Calculated properties

| Crystal | Symmetry | Case | Method | Remark | Result |
|---|---|---|---|---|---|
| Co3Zn | R-3m, rhombohedral | - | r2SCAN meta-GGA | - | DOS within ~0.2 eV of EF 0.579 states/eV per atom; Fermi velocity averaged over the Fermi surface 4.280 10⁵ m/s; spin polarization near EF -52.82 %; maximum local spin moment 1.892 Bohr magnetons |
| PtNiAgAl3 | P3m1, trigonal | - | DFT-LDA | doubtful | DOS within ~0.2 eV of EF 0.377 states/eV per atom |
| (100)-oriented Ir3Zn surface | I4/mmm, tetragonal | 9.6-Å-thick slab | r²SCAN+D3(BJ) | - | DOS within ~0.2 eV of EF 0.909 states/eV per atom |
| TaPd2Zn | - | (110) film, about 8 Å thick, with Rh for the outermost Pd | r2SCAN meta-GGA | - | DOS within ~0.2 eV of EF 0.699 states/eV per atom |
| (100)-oriented CoPtCu surface | I4mm, tetragonal | 4.0-Å-thick slab | GGA-PBEsol | - | DOS within ~0.2 eV of EF 1.197 states/eV per atom; spin polarization near EF -56.11 %; maximum local spin moment 1.947 Bohr magnetons |
| (11-20)-oriented Sc2SeS surface | R3m, rhombohedral | 9.1-Å-thick slab | HSE06 hybrid DFT | - | DOS within ~0.2 eV of EF 0.397 states/eV per atom |
| (001)-oriented AlSn4 surface | Ccce, orthorhombic | 6.6-Å-thick slab | r2SCAN meta-GGA | - | DOS within ~0.2 eV of EF 0.540 states/eV per atom |
| (101)-oriented Ta3W4 surface | I4/mmm, tetragonal | 9.5-Å-thick slab | HSE06 hybrid DFT | - | DOS within ~0.2 eV of EF 0.698 states/eV per atom |
| (100)-oriented LaZr2Ir2 surface | I4/mmm, tetragonal | 4.5-Å-thick slab | r²SCAN+SOC | - | DOS within ~0.2 eV of EF 0.979 states/eV per atom |
| CoNi2Cu | P4/mmm | (110) surface, 3.5 Å film | DFT-LDA | - | DOS within ~0.2 eV of EF 1.272 states/eV per atom; spin polarization near EF -69.33 %; maximum local spin moment 1.794 Bohr magnetons |
| (101)-oriented Hf4CuP surface | P4/mcc, tetragonal | 4.0-Å-thick slab | r²SCAN+SOC | - | DOS within ~0.2 eV of EF 0.906 states/eV per atom |
| (110)-oriented MgScRhPt surface | F-43m, cubic | 8.9-Å-thick slab | HSE06 hybrid DFT | doubtful | DOS within ~0.2 eV of EF 0.313 states/eV per atom |
| (10-10)-oriented La2PtSe surface | R-3m, rhombohedral | 12.0-Å-thick slab | HSE06 hybrid DFT | - | DOS within ~0.2 eV of EF 0.498 states/eV per atom |
| (11-20)-oriented NbRuGe surface | P-6m2, hexagonal | 4.2-Å-thick slab | r²SCAN+D3(BJ)+SOC | doubtful | DOS within ~0.2 eV of EF 0.819 states/eV per atom |
| BaIr8P4 | I4/m | (110) surface, 7.3 Å film | r²SCAN+SOC | - | DOS within ~0.2 eV of EF 0.422 states/eV per atom |
| CaLa2Ir | - | (11-20)-oriented slab, approximately 8 Å thick, indexed in the unit cell of the ordered structure | r2SCAN meta-GGA | - | DOS within ~0.2 eV of EF 1.117 states/eV per atom |